According to r²SCAN, ordered Mg₀.₂₅Zn₀.₇₅Se (P4̄3m) has an E_form of -0.99 eV/atom.